DFT results

(010) orthorhombic CaF2 surface (Pnma, no. 62), d_slab = 7.1 Å by r2SCAN meta-GGA -> calculated energy gap 7.40 eV; vs measured: bulk CaF2 (Fm-3m): band gap = 12.0 eV (298 K)
trigonal Al5InN6 (P31m, no. 157) by DFT (PBE) -> K0 180 GPa
monoclinic FeNiI4 (P2_1/m, no. 11), 2D form, 1 ML by rVV10 -> formation energy per atom -0.35 eV per atom
SnGeO4 (P-421m), (100) surface, 9.2 Å film by DFT (PBEsol) -> surface energy 1.14 J/m^2